First-principles data

Pb₂GeSn in P3m1, No. 156 by PBE → atomic volume 35.4 Å³ per atom